First-principles data

[DFT-r2SCAN] LaSmSiO5 (space group P212121): energy of formation = -3.52 eV/atom